Formula  Space group  Case  Functional  Remark  Result
KTaO₂  R3m  -  r2SCAN  -  hole eff. mass (directional harmonic avg.) 0.550 m0
C₄Te₆  P2₁/c  -  r2SCAN+D3(BJ)  -  hole eff. mass (directional harmonic avg.) 0.692 m0
MgMnSe₂  P4̄m2  -1% equibiaxial strain in (001)  LDA  -  hole eff. mass (directional harmonic avg.) 0.328 m0; largest local spin magnetic moment μ_spin 4.135 μ_B; E_MAE (easy axis > 0) 0.028 meV atom⁻¹; magnetocrystalline anisotropy energy density (positive for an easy axis) 0.179 MJ/m³; orbital magnetic moment μ_L of the most magnetic species 0.017 μ_B
BaPb₂Te₃  P3̄m1  -  LDA  -  hole eff. mass (directional harmonic avg.) 0.232 m0; Hill shear modulus 23.17 GPa; aggregate Young's modulus Y (VRH) 59.14 GPa; elastic stiffness constant C11 72.76 GPa; elastic stiffness constant C12 21.06 GPa
tetragonal AgGaS₂  -  -  HSE06  -  hole eff. mass (directional harmonic avg.) 0.566 m0
C₇H₈P₂O₂  P1̄  -  LDA  -  hole eff. mass (directional harmonic avg.) 0.755 m0
SrSbAsO₆  P3̄1m  -  mBJ  doubtful  hole eff. mass (directional harmonic avg.) 3.555 m0
Sn2HgZn2Te5  R3m  -  AK13  -  hole eff. mass (directional harmonic avg.) 0.625 m0
C₃H₅N₉  P1̄  +3% (001) biaxial strain, out-of-plane dimension fixed  r2SCAN+D3(BJ)-ATM  -  hole eff. mass (directional harmonic avg.) 5.889 m0; elastic strain energy 2.645 meV atom⁻¹; average in-plane stress (tensile positive) 1.284 GPa
NiAs-type MgTe  -  uniaxial strain ε = +1% along [11̄00]  PBEsol  -  hole eff. mass (directional harmonic avg.) 0.288 m0; elastic strain energy 0.479 meV atom⁻¹; uniaxial normal stress (compression negative) 0.606 GPa
C24H16S2  P21/c  at 1 GPa  r2SCAN+D3(BJ)  -  hole eff. mass (directional harmonic avg.) 2.506 m0
C30H36Br2N2O4  P-1  at 1.5 GPa  r2SCAN+D3(BJ)  doubtful: two programs disagree under rVV10  hole eff. mass (directional harmonic avg.) 2.193 m0
Sc₄N₂Se₃  C2/m  -  PBEsol  doubtful  hole eff. mass (directional harmonic avg.) 0.669 m0
Sn₂CdO₃  Pmn2₁  -  LDA  -  hole eff. mass (directional harmonic avg.) 0.390 m0
K4HgP2  R-3m  -0.5% biaxial strain in the (11-20) plane  LDA  doubtful  hole eff. mass (directional harmonic avg.) 2.138 m0
Ca₂ZrTiO₆  P4/mmm  -  TASK  doubtful  hole eff. mass (directional harmonic avg.) 1.485 m0
ordered In₀.₅Al₀.₅N  Pca2₁  fixed GaAlN₂ cell  GLLB-SC  -  hole eff. mass (directional harmonic avg.) 0.821 m0
CsLaS2  R-3m  +0.8% biaxial strain in the (11-20) plane  PBEsol  doubtful  hole eff. mass (directional harmonic avg.) 0.768 m0
ScNbO₄  P4̄m2  fixed YNbO₄ cell  TPSS  -  hole eff. mass (directional harmonic avg.) 1.555 m0
InAl₄Sb₄As  I4̄  -  LDA  -  hole eff. mass (directional harmonic avg.) 0.180 m0
HfSiC₂  P6₃mc  -  WC  -  hole eff. mass (directional harmonic avg.) 1.104 m0
Ag₂SiSe₃  Cc  -  mBJ  -  hole eff. mass (directional harmonic avg.) 1.357 m0
Cs2NaYbCl6  Fm-3m  -  PBEsol  doubtful  hole eff. mass (directional harmonic avg.) 1.703 m0
LiYbTe₂  R3̄m  -  PBEsol  4f levels left out  hole eff. mass (directional harmonic avg.) 0.337 m0; Hill shear modulus 23.82 GPa; aggregate Young's modulus Y (VRH) 58.96 GPa; elastic stiffness constant C11 78.73 GPa; elastic stiffness constant C12 20.87 GPa